[BEEF-vdW on rev-vdW-DF2 geometries] bare CoSi2(111), ending in a Si-Co-Si trilayer, ordered monolayer of the amine C6H7N (R-NH2 → RNH2*, R = phenyl), 4.1 molecules per square nanometre, with 2 in the computational cell (remark: not checked against measurements; not every molecule is bonded to the surface): reaction energy per molecule (from the uncoated surface and the gas, negative if favourable) = -0.59 eV
[optB88-vdW on rev-vdW-DF2 geometries] bare Pd(111) surface, ordered monolayer of the thiol C4H10S (R-SH → RS* + ½ H2, R = butyl), 5.09 molecules per square nanometre, with 1 in the computational cell (remark: not checked against measurements; r2SCAN+rVV10's magnetism here may be an artefact): reaction energy per molecule (from the uncoated surface and the gas, negative if favourable) = -1.79 eV
[BEEF-vdW on rev-vdW-DF2 geometries] bare Co(0001) surface, ordered monolayer of the alcohol C18H38O (R-OH → RO* + ½ H2, R = octadecyl), 5.44 molecules per square nanometre, with 2 in the computational cell (remark: not checked against measurements): reaction energy per molecule (from the uncoated surface and the gas, negative if favourable) = -1.40 eV, work function of the uncoated surface = 5.14 eV
[BEEF-vdW on rev-vdW-DF2 geometries] bare RuAl(110), ordered monolayer of the phosphonic acid C8H19O3P (R-PO(OH)2 → RPO3H* + ½ H2, R = octyl), 3.19 molecules per nm², 2 per cell (remark: not checked against measurements; r2SCAN+rVV10's magnetism here may be an artefact): reaction energy per molecule (from the uncoated surface and the gas, negative if favourable) = -2.06 eV, work function of the uncoated surface = 4.91 eV
[rev-vdW-DF2] bare Al(111) surface, ordered monolayer of the carboxylic acid C13H10O2 (R-COOH → RCOO* + ½ H2, R = biphenyl-4-yl), 3.63 molecules per square nanometre, with 1 in the computational cell (remark: not checked against measurements; a thicker slab binds a little more weakly): reaction energy per molecule (from the uncoated surface and the gas, negative if favourable) = -2.40 eV, reaction energy per area (from the uncoated surface and the gas, negative if favourable) = -8.7 eV/nm²
[optB88-vdW on rev-vdW-DF2 geometries] unfunctionalized NiAl(110), ordered monolayer of the phosphonic acid C10H6F17O3P (R-PO(OH)2 → RPO3H* + ½ H2, R = 1H,1H,2H,2H-perfluorodecyl), 2.89 molecules per square nanometre, with 1 in the computational cell (remark: not checked against measurements): reaction energy per molecule (from the uncoated surface and the gas, negative if favourable) = -3.58 eV
[r2SCAN+rVV10 on rev-vdW-DF2 geometries] bare Re(0001) surface, ordered monolayer of the thiol C10H5F17S (R-SH → RS* + ½ H2, R = 1H,1H,2H,2H-perfluorodecyl), 3.81 molecules per square nanometre, with 1 in the computational cell (remark: not checked against measurements): reaction energy per molecule (from the uncoated surface and the gas, negative if favourable) = -3.09 eV, work function of the uncoated surface = 5.19 eV
[BEEF-vdW on rev-vdW-DF2 geometries] bare GaN(10-10), ordered monolayer of the thiol C12H10S (R-SH → RS* + H*, R = biphenyl-4-yl, H* on a surface anion), 2.43 molecules per nm², 2 per cell (remark: not checked against measurements): reaction energy per molecule (from the uncoated surface and the gas, negative if favourable) = -2.97 eV
[BEEF-vdW on rev-vdW-DF2 geometries] hydroxylated α-Al2O3(0001), with 15.3 bridging OH per nm², ordered monolayer of the aminosilane C16H34F3NSi (O-H* + R-SiMe2(NMe2) → O-SiMe2R* + HNMe2, R = 12,12,12-trifluorododecyl), 3.41 molecules per nm², 2 per cell (remark: not checked against measurements): reaction energy per molecule (from the uncoated surface and the gas, negative if favourable) = 0.37 eV
[optB88-vdW on rev-vdW-DF2 geometries] bare Ir(111) surface, ordered monolayer of the sulfonic acid C12H26O3S (R-SO3H → RSO3* + ½ H2, R = dodecyl), 5.24 molecules per square nanometre, with 1 in the computational cell (remark: not checked against measurements; a thicker slab probably binds a little more strongly): reaction energy per molecule (from the uncoated surface and the gas, negative if favourable) = -2.17 eV
[optB88-vdW on rev-vdW-DF2 geometries] bare TiC(100), ordered monolayer of the phosphonic acid C6H7O3P (R-PO(OH)2 → RPO3H* + ½ H2, R = phenyl), 4.29 molecules per nm², 2 per cell (remark: not checked against measurements): reaction energy per molecule (from the uncoated surface and the gas, negative if favourable) = -2.39 eV
[optB88-vdW on rev-vdW-DF2 geometries] rutile SnO2, clean (110) surface, ordered monolayer of the phosphonic acid C11H23O3P (R-PO(OH)2 → RPO3H* + H*, R = undec-10-enyl, H* on a surface anion), 2.33 molecules per square nanometre, with 1 in the computational cell (remark: not checked against measurements; sensitive to the slab's thickness; protons moved, so the layer isn't quite the equation's product): reaction energy per molecule (from the uncoated surface and the gas, negative if favourable) = -4.87 eV
[BEEF-vdW on rev-vdW-DF2 geometries] unfunctionalized AlN(10-10), ordered monolayer of the thiol C12H23F3S (R-SH → RS* + H*, R = 12,12,12-trifluorododecyl, H* on a surface anion), 3.24 molecules per square nanometre, with 1 in the computational cell (remark: not checked against measurements): reaction energy per molecule (from the uncoated surface and the gas, negative if favourable) = -3.68 eV
[BEEF-vdW on rev-vdW-DF2 geometries] bare Ni(111) surface, ordered monolayer of the phosphonic acid C8H19O3P (R-PO(OH)2 → RPO3H* + ½ H2, R = octyl), 4.81 molecules per square nanometre, with 1 in the computational cell (remark: not checked against measurements): reaction energy per molecule (from the uncoated surface and the gas, negative if favourable) = -1.59 eV, work function of the uncoated surface = 5.28 eV
[rev-vdW-DF2] unfunctionalized TiN(100), ordered monolayer of the alkyne C20H38 (R-C≡CH → RCC* + ½ H2, R = octadecyl), 3.2 molecules per square nanometre, with 2 in the computational cell (remark: not checked against measurements): reaction energy per molecule (from the uncoated surface and the gas, negative if favourable) = -1.83 eV, reaction energy per area (from the uncoated surface and the gas, negative if favourable) = -5.9 eV/nm², work function of the uncoated surface = 3.19 eV
[BEEF-vdW on rev-vdW-DF2 geometries] uncoated hexagonal La2O3 (0001), ordered monolayer of the sulfonic acid C6H6O3S (R-SO3H → RSO3* + H*, R = phenyl, H* on a surface anion), 3.74 molecules per square nanometre, with 2 in the computational cell (remark: not checked against measurements; includes a rearrangement of the surface): reaction energy per molecule (from the uncoated surface and the gas, negative if favourable) = -2.44 eV
[rev-vdW-DF2] bare Cu(100) surface, ordered monolayer of the carboxylic acid C12H25NO2 (R-COOH → RCOO* + ½ H2, R = 11-aminoundecyl), 4.51 molecules per square nanometre, with 2 in the computational cell (remark: not checked against measurements): reaction energy per molecule (from the uncoated surface and the gas, negative if favourable) = -1.88 eV, reaction energy per area (from the uncoated surface and the gas, negative if favourable) = -8.5 eV/nm², work function of the uncoated surface = 4.81 eV
[rev-vdW-DF2] bare Rh(111) surface, ordered monolayer of the alkyne C20H38 (R-C≡CH → RCC* + ½ H2, R = octadecyl), 4.02 molecules per square nanometre, with 1 in the computational cell (remark: not checked against measurements): reaction energy per molecule (from the uncoated surface and the gas, negative if favourable) = -3.57 eV, reaction energy per area (from the uncoated surface and the gas, negative if favourable) = -14.3 eV/nm², work function of the uncoated surface = 5.47 eV
[r2SCAN+rVV10 on rev-vdW-DF2 geometries] bare Pt(111) surface, ordered monolayer of the alcohol C18H38O (R-OH → RO* + ½ H2, R = octadecyl), 4.28 molecules per square nanometre, with 2 in the computational cell (remark: not checked against measurements): reaction energy per molecule (from the uncoated surface and the gas, negative if favourable) = -1.14 eV, work function of the uncoated surface = 5.84 eV
[optB88-vdW on rev-vdW-DF2 geometries] bare tetragonal SrTiO3(001), SrO-ended, ordered monolayer of the thiol C4H10S (R-SH → RS* + H*, R = butyl, H* on a surface anion), 4.95 molecules per square nanometre, with 3 in the computational cell (remark: not checked against measurements; protons moved, so the layer isn't quite the equation's product): reaction energy per molecule (from the uncoated surface and the gas, negative if favourable) = -1.60 eV
[optB88-vdW on rev-vdW-DF2 geometries] bare Ru(0001) surface, ordered monolayer of the carboxylic acid C12H22O2 (R-COOH → RCOO* + ½ H2, R = undec-10-enyl), 3.97 molecules per square nanometre, with 1 in the computational cell (remark: not checked against measurements): reaction energy per molecule (from the uncoated surface and the gas, negative if favourable) = -2.53 eV
[optB88-vdW on rev-vdW-DF2 geometries] α-SiO2(0001) (quartz) bearing 9.7 geminal Si-OH groups per nm², ordered monolayer of the aminosilane C10H12F5NSi (O-H* + R-SiMe2(NMe2) → O-SiMe2R* + HNMe2, R = pentafluorophenyl), 2.44 molecules per square nanometre, with 2 in the computational cell (remark: not checked against measurements): reaction energy per molecule (from the uncoated surface and the gas, negative if favourable) = -0.87 eV
[r2SCAN+rVV10 on rev-vdW-DF2 geometries] Ta-terminated (0001) face of θ-TaN, ordered monolayer of the phosphonic acid C18H39O3P (R-PO(OH)2 → RPO3H* + ½ H2, R = octadecyl), 4.48 molecules per square nanometre, with 1 in the computational cell (remark: not checked against measurements; the uncoated surface has a lower, rebuilt form): reaction energy per molecule (from the uncoated surface and the gas, negative if favourable) = -4.76 eV
[BEEF-vdW on rev-vdW-DF2 geometries] rutile GeO2, clean (110) surface, ordered monolayer of the amine C12H27N (R-NH2 → RNH2*, R = dodecyl), 3.74 molecules per square nanometre, with 2 in the computational cell (remark: not checked against measurements; sensitive to the slab's thickness): reaction energy per molecule (from the uncoated surface and the gas, negative if favourable) = -1.89 eV